Calculated properties

| Compound | Symmetry | System | Functional | Remark | Result |
|---|---|---|---|---|---|
| Ga7AlTe3Se5 | P3m1 | +0.75% biaxial strain in the (0001) plane | r²SCAN+D3(BJ) | - | calculated smallest direct gap 0.850 eV |
| Ca2Ir4ZnSi3 | P-4m2 | on the lattice of Ca2Ir4ZnGe3 | HSE06 | - | density of states within about 0.2 eV of the Fermi level 0.262 states/eV per atom |
| Ta4TiC5 | R-3m | - | LDA | doubtful: it includes the strain energy of another functional's geometry | formation energy -0.80 eV per atom |
| HgGa2O2Se2 | P1 | - | PBEsol | - | electron effective mass 0.13 electron masses |
| purple plague (AuAl2) | Fm-3m | -1% biaxial strain in the (111) plane | HSEsol | - | density of states within about 0.2 eV of the Fermi level 0.260 states/eV per atom; mean Fermi velocity 12.56 10⁵ m/s |
| TlCuTiSe3 | P21/m | on the lattice of TlCuTiTe3 | PBEsol | - | calculated smallest direct gap 0.318 eV |
| GeHf6C6Sn | R3m | - | optB88-vdW | - | formation energy -0.25 eV per atom |
| MnAu5 | Cmmm | - | PBEsol | - | volume 16.6 Å³ per atom |
| Nb5Mo3 | P4/mmm | at 5 GPa | r2SCAN | - | reflectance at 589 nm 59.65 %; refractive index at 589 nm 3.485; extinction coefficient at 589 nm 3.799; refractive index at 193 nm 0.995; extinction coefficient at 193 nm 3.098 |
| Hf2PdNi3Al2 | P3m1 | - | LAK | doubtful: it includes the strain energy of another functional's geometry | formation energy -0.59 eV per atom |
| Rb2MgCdF6 | Fm-3m | - | HLE16 | doubtful | hole mass (harmonic mean over directions) 4.611 m_e |
| Fe2CoGe | F-43m | - | MACE-MPA-0 (machine-learned potential) | - | formation energy -0.13 eV per atom |
| PbNiC2O6 | R-3m | at 2.5 GPa | r2SCAN | - | magnetic moment 0.20 μB per atom |
| Nb4Ta3Mo2 | P-3m1 | at 4 GPa | HSEsol+SOC | - | volume 16.6 Å³ per atom |
| Li2SiSe3 | Cc | - | PET-OMat-S+D3(BJ) (machine-learned potential) | - | bulk modulus 34 GPa |
| Co3Ni | I4/mmm | - | MEAM (force field) | - | elastic constant C44 110.3 GPa; Poisson's ratio (Hill average) 0.305; longitudinal speed of sound in a polycrystal 6.088 km/s; transverse speed of sound in a polycrystal 3.227 km/s; elastic Debye temperature 482.4 K |